Computed values

Task: estimate the r2SCAN meta-GGA result for Cd₂P₃PbSbSn [#1].
Answer: ΔH_mix relative to Cd₂Sn₂P₃Sb (C2) and Cd₂Pb₂P₃Sb (C2) 0.193 meV atom⁻¹